Computed values

Q: What does r²SCAN give for a Ga atom (bonded to 5 O; 2.81 Å from the defect) at interstitial H (charge +1; as a hydroxyl; nearest metals In at 2.6 Å, In at 2.7 Å, In at 2.8 Å, Ga at 2.8 Å and Zn at 2.9 Å) in amorphous InGaZnO$_4$ generated with a cooling rate of 270 K/ps (remark: such values missed their lab check; a learned potential made the glass; includes a lasting rearrangement of the glass)?
A: The gallium-71 quadrupolar coupling C_Q is -26.4 MHz and the η (EFG) is 0.34.